Computed values

- SrLi2Al3 [P6/mmm]: DFT (PBEsol) N(E) within ~0.2 eV of EF 0.410 states/eV per atom
- NbAu5 [Cmmm], -1.6% uniaxial deformation along [001]: r2SCAN meta-GGA N(E) within ~0.2 eV of EF 0.775 states/eV per atom, total energy per atom referenced to zero strain 0.432 meV per atom, uniaxial stress σ (positive in tension) -0.702 GPa
- TiFeNiAl [F-43m], (001) in-plane biaxial strain of +3%: LAK N(E) within ~0.2 eV of EF 0.361 states/eV per atom, mean carrier speed at the Fermi energy 3.540 10⁵ m/s, spin polarisation near the Fermi level 82.64 %, largest local magnetic moment (spin contribution) 1.395 Bohr magnetons
- Cu5SnSi [P4/mmm]: WC N(E) within ~0.2 eV of EF 0.279 states/eV per atom